Mo₄SiCN₂ in Pmm2 was studied in PBEsol (remark: without LO-TO splitting), where its top optical phonon equals 573 cm⁻¹.